Computed values

Calculations on Al6SbPAs4 in Cm, #8 with DFT-PBEsol yield a crystallographic density Dx of 3.626 g/cm³, a mean nearest-neighbour distance of 2.440 angstrom, a cell parameter a of 7.008 angstrom, a lattice parameter b of 12.15 angstrom, a lattice parameter c of 7.007 angstrom and a conventional unit-cell parameter β of 109.4 deg. Calculations on Zr2CuAuIn2 in P-4m2, #115 with DFT-r2SCAN yield a crystallographic density Dx of 8.743 g/cm³, a mean nearest-neighbour distance of 2.719 angstrom, a mean bond length at the Au site for 8-fold coordination of 2.787 angstrom and a mean bond length at the Cu site for 8-fold coordination of 2.709 angstrom. Calculations on CuHg2BSe2S2 in P1, #1 with DFT-r2SCAN yield a crystallographic density Dx of 6.957 g/cm³, a mean nearest-neighbour distance of 2.178 angstrom, an average distance between each S atom and its closest neighbour of 1.919 angstrom and an average distance between each Se atom and its closest neighbour of 2.106 angstrom. With DFT-r2SCAN, we obtain for BeCu3Se2Te2 in C2 a crystallographic density Dx of 5.850 g/cm³, a mean nearest-neighbour distance of 2.328 angstrom, a cell parameter a of 12.47 angstrom, a lattice parameter b of 5.569 angstrom, a lattice parameter c of 5.557 angstrom and a conventional unit-cell parameter β of 115.6 deg. With DFT-r2SCAN, we obtain for Ni2BiSbO8 in Imm2, #44 a crystallographic density Dx of 7.205 g/cm³, a mean nearest-neighbour distance of 1.932 angstrom, a cell parameter a of 6.560 angstrom, a lattice parameter b of 6.666 angstrom, a lattice parameter c of 6.073 angstrom and a mean bond length at the Bi site for 6-fold coordination of 2.090 angstrom. Calculations on Hg4Tl8TeSeO2 in C2/m with DFT-PBEsol yield a crystallographic density Dx of 9.990 g/cm³, a mean nearest-neighbour distance of 2.799 angstrom, a cell parameter a of 14.70 angstrom, a lattice parameter b of 8.012 angstrom, a lattice parameter c of 9.121 angstrom and a conventional unit-cell parameter β of 124.1 deg. With DFT-HSE06, we obtain for Ba6Mo3WO18 in R3 a crystallographic density Dx of 6.323 g/cm³, a mean nearest-neighbour distance of 2.064 angstrom, a cell parameter a of 10.13 angstrom, a lattice parameter c of 14.03 angstrom, a mean bond length at the W site for 3-fold coordination of 1.815 angstrom and a mean bond length at the Mo site for 3-fold coordination of 1.782 angstrom. With DFT-HSE06, we obtain for KMgSbBr4Cl2 in C2, #5 a crystallographic density Dx of 3.144 g/cm³, a mean nearest-neighbour distance of 2.685 angstrom, a cell parameter a of 6.919 angstrom, a lattice parameter b of 12.21 angstrom, a lattice parameter c of 7.209 angstrom and a conventional unit-cell parameter β of 93.28 deg.